Simulation summary

formula; symmetry; case; theory; result
GeSi₂₉N₄₀; Pm; -; HSE; calculated Eg (with SOC) 5.71 eV
Pb₈Zr₄Ti₃SiO₂₄; I4mm; -; r2SCANh; "calculated Eg (with SOC) 3.19 eV; ρ 8.20 g/cm³; E_compound − E_competing phases 73 meV atom⁻¹"
Cd7Zn8SnTe12Se4; P1; gap: HSE06, wavelength: 589, thickness: 500; HSE06 (with r2SCAN's spin-orbit coupling added); "calculated Eg (with SOC) 0.90 eV; calculated difference between the minimum direct and fundamental band gaps including spin–orbit coupling 0.69 eV"
Na15CuPt8H16F64; C2; -; HSE; calculated Eg (with SOC) 1.86 eV